Ti2AlC (P6_3/mmc), point defect Sc_Al | DFT (r2SCAN) (remark: not checked against measurements) | solution energy (against bulk Sc and bulk Al) 1.14 eV
Ta–O bond cleavage in TaO(OH)2-OTaO(OH)2 (a cluster model of Ta2O5) by HF2⁻ in aqueous solution, 3 added explicit waters, c(etchant) = 1 mol/L, via initial addition of the new group to the metal | PBE0-D3(BJ)/SMD//B3LYP-D4 (remark: this method missed its lab check; includes the metal's uptake of water; the metal may hold too few waters; forms with a further bridge, which can be much lower, were left out) | Gibbs energy of the reactant complex relative to the separated reactants (25 °C) -57.8 kJ/mol | Gibbs energy of the first transition state relative to the separated reactants (Ta-F forms and H transfer, 25 °C) -28.0 kJ/mol | Gibbs energy of the second transition state relative to the separated reactants (H transfer, 25 °C) -69.3 kJ/mol | Gibbs energy of the second intermediate relative to the separated reactants (with the bond whole and a new group other than water on the metal, 25 °C) -93.7 kJ/mol | Gibbs energy of the third transition state relative to the separated reactants (Ta-F forms, 25 °C) -73.4 kJ/mol
uncovered (110) face of tungsten, N atom (bonded to 2 C and Zr) of intact adsorbed Zr(NMe2)4, surface coverage 0.88 nm⁻² | RPBE ΔSCF on r2SCAN+rVV10 geometries (remark: not checked against measurements; at best metastable, as a reacted form is lower; the hole is probably overscreened in this small cell; a charge-transfer final state, so the main line may lie higher) | core-level N 1s binding-energy shift (relative to N bonded to 2 C and Zr in gaseous Zr(NMe2)4, after adding the adsorbate-free surface's work function) 0.00 eV
Si (Fd-3m), Se replacing Si at the 90° Lomer dislocation, Burgers vector 1/2⟨110⟩, line along ⟨110⟩, glide plane (001), core structure: 5/7 ring, one defect per 15.4 Å of line | HSE06 on r2SCAN geometries (remark: the same calculation in r2SCAN missed its lab check; may be much too strong, as the cell's other dislocations add to the shear; the crystal between the cell's cores is strongly sheared) | binding energy to the dislocation (positive if they attract, charge +1) 0.90 eV | binding energy to the dislocation (positive if they attract, charge +2) 0.64 eV | binding energy to the dislocation (positive if they attract, charge 0) 1.17 eV
(001) face of bare monoclinic HfO2, ordered monolayer of the sulfonic acid C10H5F17O3S (R-SO3H → RSO3* + H*, R = 1H,1H,2H,2H-perfluorodecyl, H* on a surface anion), molecules packed at 1.9 per nm², 1 to a cell | rev-vdW-DF2 (remark: this kind of calculation missed its lab check; such tilts were far too large; includes a rearrangement of the surface) | tilt of the tails from the surface normal 63 degrees
α-Al2O3 (R-3c), C_Al–Ga_Al center, defect charge 0, electron spin 1/2, point symmetry ~C1 | hybrid DFT (HSE06) (remark: this charge is never the stable one) | net spin on all the Al atoms 0.04 electrons | net spin on all the C atoms 0.67 electrons | net spin on all the Ga atoms 0.01 electrons | net spin on all the O atoms 0.28 electrons
a single Ti adatom on Rh(100) | r2SCAN+rVV10 (remark: the program warned about an electronic state) | distance to the nearest Rh atom (at its lowest site) 2.38 Å | height above the clean surface's outermost atom (at its lowest site) 1.49 Å | Bader charge (at its lowest site) 1.29 e | magnitude of its Hirshfeld spin moment (at its lowest site) 0.00 μB
B on Si's site with added H near the interface of nitrided SiO2 on 4H-SiC(11-20), d = 1.9 Å into 4H-SiC from interface 1 | hybrid DFT (HSE06) (remark: one site in one model; shallow levels aren't counted) | stable charge across the gap of 4H-SiC 0.00 e
reactant complex (RC) for the ligand-exchange reaction WH2(O)F2 + SiH4 → WH3(O)F + SiH3F in the gas phase, singlet state | ωB97X-D3(BJ) | Si-F distance (bond that the reaction forms) 3.02 Å | Si-F Mayer bond order (bond that the reaction forms) 0.00
baddeleyite (ZrO2), Ga_Zr–Ta_Zr center, charge -1, spin 1/2, about C1 symmetry, nucleus: Zr with 7 O at 2.04 to 2.28 Å, 3.42 Å from the atom with the most spin | hybrid DFT (HSE06) (remark: hardly checked against measurements for such a metal; the isotropic part is numerically unsure by about 3 MHz; the isotropic part lacks core polarization) | principal ⁹¹Zr hyperfine value (smallest in size) -11.4 MHz | principal ⁹¹Zr hyperfine value (middle in size) -12.7 MHz | principal ⁹¹Zr hyperfine value (largest in size) -13.6 MHz
amorphous In-Zn oxide (In:Zn = 1:5), O atom (neighbours Zn at 1.97 Å (which has 5 O), Zn at 2.02 Å (4 O), Zn at 2.05 Å (4 O), Zn at 2.15 Å (5 O)), defect-free, quenched sample 3, 1 eV broadening, energy scale calibrated to ZnO's measured peak | r2SCAN with a full core hole (remark: not checked against measurements; a learned potential made the glass) | peak cross-section of the O K-edge absorption (1st of 3 peaks) 1.04 Mb | peak cross-section of the O K-edge absorption (2nd of 3 peaks) 0.61 Mb | peak cross-section of the O K-edge absorption (3rd of 3 peaks) 0.56 Mb
an extra Ru atom in amorphous TeO2, mean over cells' lowest sites | DFT (r2SCAN) (remark: not checked against measurements; a learned potential made the glass) | transition level above valence band (+4/+3) 1.06 eV | transition level above valence band (+3/+1) 1.24 eV | transition level above valence band (+1/0) 1.90 eV | transition level above valence band (0/-1) 2.08 eV
a-GaZnO (Ga:Zn = 5:1), Ga atom (neighbours O at 1.81, 1.85 and 1.85 Å; H at 1.62 Å; nearest metal Ga at 3.09 Å; 1.62 Å from the defect) at an O vacancy holding two H (charge 0; as two H on metals; the missing O was bonded to 3 Ga; nearest metals Ga at 1.8 Å, Ga at 2.1 Å, Ga at 2.2 Å, Ga at 3.1 Å and Zn at 3.4 Å) | DFT (r2SCAN) (remark: such values missed their lab check; a learned potential made the glass) | quadrupole coupling C_Q of ⁷¹Ga -9.8 MHz | field-gradient asymmetry η 0.75
HCl-adsorbed InP(110) (surface density 8.2 HCl nm⁻², no preadsorbed species), removal of one surface atom as InCl(g), in-plane supercell area: 1.47 nm2 | RPBE//r2SCAN+rVV10 (remark: not checked against measurements; a rebuilt layer, which a real surface needn't reach; an upper bound) | removal energy (at the easiest site found, with any ligands taken from the surface) 1.97 eV
InGaZnO4 (P2/m), Ga_Zn–Va_In center, ordered-cation cell, In site, coordination number 6 (O), d_avg = 2.19 Å, M = 1 μB (q = -1), M = 0 μB (q = -2) | HISS (remark: such barriers missed their lab check, and real ones can be far lower) | classical capture barrier from the configuration-coordinate curves (electron capture at charge -1) 0.11 eV | Marcus capture barrier (electron capture at charge -1) 0.14 eV | Marcus capture barrier (hole capture at charge -2) 0.06 eV
layered hexagonal (held flat) ZnO with Co on 8.33% of the cation sites, stress-free, one quasi-random Zn44Co4O48 cell | HSE06 on r2SCAN+rVV10 geometries (remark: not checked against measurements) | highest filled level relative to the wurtzite phase's (aligned at the anions) -0.14 eV | lowest empty level relative to the wurtzite phase's (aligned at the anions) 0.06 eV
diffusion of the pair of substitutional Si and a vacancy on Ni sites along the Σ3 (112)[1-10] symmetric tilt grain boundary in CsCl-type NiAl | RPBE (remark: not checked against measurements; the defect's lowest form includes an antisite, and might come apart; a path might leave an antisite behind; a lower path may exist) | migration barrier (along [1-10]) 1.95 eV | migration barrier (along [11-1]) 2.40 eV | migration barrier in the easiest direction minus the bulk's -0.16 eV | migration barrier in the easiest direction minus the bulk's, plus the segregation energy -0.82 eV
gas-phase ion-pair formation e⁻ + GeCl3(SMe) → GeCl3⁻ + SMe⁺ (rearranged) + e⁻ | B2GP-PLYP-D3(BJ)//ωB97X-D3(BJ) (remark: not checked against measurements) | thermochemical threshold energy at 0 K 7.18 eV
a-GaZnO (Ga:Zn = 1:5), O atom (neighbours Ga at 1.91 Å (which has 4 O), Zn at 1.97 Å (4 O), Zn at 2.03 Å (4 O), Zn at 2.03 Å (4 O)), defect-free, melt-quenched sample 1, broadened by 1 eV, energy scale aligned to the experimental peak of ZnO | r2SCAN with half a core hole (remark: such values missed their lab check; a learned potential made the glass) | onset of the O K-edge absorption (where the cross-section reaches 0.25 Mb) 532.57 eV | centroid of the O K-edge absorption (over 528 to 548 eV) 538.75 eV | peak energy of the O K-edge absorption (the only peak) 537.8 eV
a bilayer of GaSe-type Ga2SeTe (Te-Ga-Ga-Se from the bottom) on SnSe2 in AbC CbbC stacking, sites lettered from the bottom, anions in capitals, strained to a common lattice | DFT (LDA) (remark: not checked against measurements; rough, as the gap is nearly or fully closed) | energy relative to AbC AccA stacking 95.74 meV per unit cell | interlayer spacing between the facing atomic planes 3.888 Å | electrostatic potential step (vacuum above minus below) 224.7 mV
an O dangling bond (backed by one Hf) with added H near the interface of amorphous HfO2 on monolayer WS2, 2.0 Å into the amorphous HfO2 from interface 1 | HSE06+D3(BJ) (remark: one site in one model; a lower structure may be missing; not checked against measurements) | passivation reaction energy (negative if exothermic) exchanging atoms with H2 molecules (Fermi level at mid-gap of monolayer WS2) -2.43 eV
solution-phase equilibrium [Te(C6H5O7)(OH)4]⁻ ⇄ [TeO(C6H5O7)(OH)3]²⁻ + H⁺ (solvent: water), ligand, in any protonation state: citrate | PBE0-D3(BJ)/SMD//B3LYP-D4 with 12 explicit outer waters (remark: the same calculation in ωB97M-V/SMD missed its lab check; the method's mean absolute error on like measurements is 2.2 log units) | pKa at 25 °C 3.6
nitrogen dangling bond with three Ga neighbours plus an added F atom, near the interface of Si3N4 grown on the polar faces of GaN, distance from interface 2 1.0 Å, within GaN, (000-1) N-face in contact with Si3N4 | HISS (remark: one site in one model; the site was built around H, so may be tight; a lower structure may be missing; the passivant doesn't stay bonded at the defect; the defect moves or rebonds away from this site; its depth differs with its charge; not checked against measurements) | binding energy (positive if bound) relative to a free F atom (charge -1 before and after) 2.45 eV | binding energy (positive if bound) relative to a free F atom (Fermi level at mid-gap of GaN) 2.45 eV | binding energy (positive if bound) relative to a free F atom (Fermi level at the CBM of GaN) 4.19 eV
GaN(10-10) with one NH2 on each top Ga and one H on each top N, after 4.1 NH2 per nm² are replaced by Cl, removal of one surface atom as GaCl3(g), in-plane supercell area: 0.99 nm2 | r2SCAN+rVV10 (remark: not checked against measurements; an upper bound) | removal energy (at the easiest site found, with any ligands taken from the surface) 9.77 eV
CH3-precovered Ru(0001) (5.9 CH3 per nm²) with adsorbed RuCl4, periodic surface cell of 1.02 square nanometres | rev-vdW-DF2 | shortest bond from adsorbate Ru to surface Ru 2.50 Å | shortest bond from adsorbate Cl to surface Ru 2.38 Å | longest Ru-Cl bond length within the adsorbate 2.65 Å
an O vacancy with added F near the interface of amorphous HfO2 on amorphous In2O3, 6.5 Å into the amorphous In2O3 from interface 1 | hybrid DFT (HSE06) (remark: one site in one model; a lower structure may be missing; not checked against measurements) | binding energy (positive if bound) relative to interstitial F 5.8 Å into the amorphous In2O3 (Fermi level at the VBM of amorphous In2O3) 1.95 eV | binding energy (positive if bound) relative to interstitial F 5.8 Å into the amorphous In2O3 (Fermi level at mid-gap of amorphous In2O3) 1.95 eV
a-InZnO (In:Zn = 1:1), O atom (neighbours In at 2.14 Å (which has 5 O), In at 2.15 Å (4 O), In at 2.16 Å (4 O); 1.53 Å from the defect) at an O vacancy (charge +2; the missing O was bonded to 4 In; nearest metals In at 1.7 Å, In at 2.5 Å, In at 2.7 Å, In at 2.7 Å and Zn at 3.5 Å) | r2SCAN with a full core hole (remark: such values missed their lab check; a learned potential made the glass; the structure isn't a minimum in HSE06) | shift of the onset of the O K-edge absorption (relative to the same atom without the defect) 0.02 eV | shift of the centroid of the O K-edge absorption (relative to the same atom without the defect) -0.10 eV
the transition state in the aqueous cleavage of the Ge-Si bond of GeH2(SiH3)-SiH3 (a cluster model of SiGe) by HF2⁻, 2 further explicit waters, etchant at 1 mol/L, direct path with no adduct; at this point: Ge-F forms, Ge-Si breaks and H transfer | ωB97M-V/SMD//B3LYP-D4 | Ge-Si Wiberg bond order (bond to the leaving group) 0.14 | intrinsic atomic orbital charge on the central Ge 0.63 e | intrinsic atomic orbital charge on the leaving Si -0.02 e | Ge-F Wiberg bond order (forming bond) 0.50
the reaction Ni(CO)4* → Ni(CO)3* + CO* on Ni-terminated δ-Ni2Si(100) (axes b < a < c) precovered with 2.9 N(CH3)2 per nm², 1.05 nm² cell | rev-vdW-DF2 (remark: this method missed its lab check on clean surfaces' barriers; the layer rearranges into a higher form than its reference, and a lower one may exist; the saddle is mainly another motion than the bond's breaking) | energy of the transition state relative to the gas-phase reactant -1.67 eV
third intermediate in the aqueous cleavage of the Si-Si bond of SiH3-SiH3 (a cluster model of silicon) by F⁻, 1 further explicit water, etchant at 1 mol/L, associative path; at this point: with the bond broken and a new group on the center | B3LYP-D4/C-PCM | Si-Si distance (bond to the leaving group) 4.506 Å
amorphous Ga-Zn oxide (Ga:Zn = 2:1), Ga atom (with a share of the trapped electrons; neighbours O at 1.87, 1.92 and 1.98 Å; nearest metal Ga at 2.56 Å; 1.45 Å from the defect) at an O vacancy (charge 0; the missing O was bonded to 2 Ga and 1 Zn; nearest metals Ga at 1.4 Å, Ga at 1.6 Å, Zn at 2.4 Å, Ga at 3.1 Å and Ga at 3.3 Å) | r2SCAN ΔSCF (remark: not checked against measurements; a learned potential made the glass) | core-level Ga 2p binding-energy shift (relative to its element's mean in the defect-free film) -0.15 eV
Ga2O3 in the amorphous state, O atom (bonded to 3 Ga at 1.82 to 1.95 Å), sample 5, generated by quenching, no defect introduced | HSE06 on r2SCAN geometries (remark: such values missed their lab check; a learned potential made the glass) | quadrupole coupling C_Q of ¹⁷O 6.72 MHz